DFT results

Task: estimate the one-shot HSE06 on r²SCAN+rVV10 orbitals and geometries result for a freestanding (111)-oriented monoclinic ZrO2 (P21/c) thin film with a thickness of 5 cation layers (in-plane lattice constants optimized, areas taken before relaxation, unpassivated) (remark: not checked against measurements; the k-mesh can miss a band edge).
Answer: electron affinity from the bulk CBM, averaged over both surfaces 2.61 eV

Task: estimate the r²SCAN+rVV10 result for a vacuum-separated Hf0.5Zr0.5O2 (101) slab containing 8 cation planes and constructed from the non-centrosymmetric orthorhombic structure (space group Pca2_1) (P ∥ c, alt. Hf/Zr planes, O swapped for 2 F on both sides, 2× per side per 37 Å²) (remark: not checked against measurements; it may have no barrier to the lower form; only metastable; the k-mesh can miss a band edge).
Answer: E_vac − E_CBM(bulk) at the positive polar face 3.45 eV and electron affinity from the bulk CBM at the negative polar surface 5.26 eV